Simulation summary

* single Ru atom adsorbed on the Cu(100) surface at 1/4 ML I coverage: r²SCAN+rVV10 (remark: the added element's arrangement is assumed) closest Cu separation at the diffusion saddle point (lowest-barrier hop) 2.43 angstrom, adatom height at the transition state of the easiest hop, relative to the clean surface's outermost atom -0.15 angstrom, Bader charge at the saddle point of the lowest-barrier hop 0.23 e, abs(m_s) of the adatom from Hirshfeld partitioning, saddle point of the lowest-barrier hop 2.36 μ_B